Simulation summary

We ran PET-MAD-S 1.6 (machine-learned potential) on Al5N2Sb3 (Cm) and found that its volume is 20 Å³ per atom.
We ran DFT-LDA on Ga2NAs (R3m) (+0.8% (0001) biaxial strain) and found that its volume is 17 Å³ per atom.
We ran r²SCAN on Cu2B2SSe3 (P1) (C2 order with 50% unlike pairs) and found that its volume is 16 Å³ per atom.
We ran PET-OMat-S (machine-learned potential) on Fe3GaN (Cmcm) and found that its volume is 11 Å³ per atom.
We ran r²SCAN on ZrNi6Zn (P-6m2) and found that its volume is 12 Å³ per atom.
We ran HSE on NpTe (Fm-3m) and found that its volume is 30 Å³ per atom.
We ran PET-OMat-S (machine-learned potential) on Ni3AgSn3 (Cm) and found that its volume is 18 Å³ per atom.
When Mn6SiGeC2 (I-42m) is calculated with SevenNet-l3i5 (machine-learned potential), the volume is 11 Å³ per atom.